Calculated properties

r2SCAN gives F on C's site next to Ga on Si's site in 4H-SiC (P63mc) (4H polytype, charge +2, on the Si site with 4 C at 1.89 to 1.90 Å and the C site with 4 Si at 1.89 Å) (remark: such values missed their lab check) an initial-state C 1s core-level shift ΔEB with respect to the perfect crystal for the atom at 2.4 Å from the defect centre of 0.50 eV, a C 1s binding-energy shift from the defect-free crystal in the initial-state approximation (average of 2 atoms 2.5 Å from the defect center) of 0.53 eV, an initial-state Si 2p core-level shift ΔEB with respect to the perfect crystal for the atom at 2.5 Å from the defect centre of 1.84 eV, an initial-state Si 2p core-level shift ΔEB with respect to the perfect crystal for the atom at 2.6 Å from the defect centre of 1.85 eV, an initial-state Si 2p core-level shift ΔEB with respect to the perfect crystal for the atom at 3.0 Å from the defect centre of 1.76 eV and an initial-state C 1s core-level shift ΔEB with respect to the perfect crystal for the atom at 3.1 Å from the defect centre of 0.92 eV.